Simulation summary

Si(SiH3)⁻ formation by electron attachment to gas-phase Si(SiH3)F with loss of a neutral fluorine atom was studied in PBE0-D3(BJ)//ωB97X-D3(BJ) (remark: not checked against measurements), where its 0 K thermochemical threshold energy equals 3.93 eV.
the gas-phase dissociative electron attachment e⁻ + TaCl(NMe2) → TaCl + NMe2⁻ was studied in r2SCAN-D4//ωB97X-D3(BJ) (remark: not checked against measurements; a ground state's spin is unsure), where its 0 K thermochemical threshold energy equals 4.04 eV.
Within r2SCAN-D4//ωB97X-D3(BJ), the gas-phase ion-pair formation e⁻ + InMe(NH3) → In(NH3)⁺ + CH3⁻ + e⁻ (remark: not checked against measurements) is found to have a 0 K thermochemical threshold energy of 7.22 eV.
the gas-phase dissociative electron attachment e⁻ + Co(C2Me2)(CO)(NO) → Co(C2Me2)(CO) + NO⁻ (C2Me2: 2-butyne) was studied in r2SCAN-D4//ωB97X-D3(BJ) (remark: not checked against measurements), where its 0 K thermochemical threshold energy equals 2.40 eV.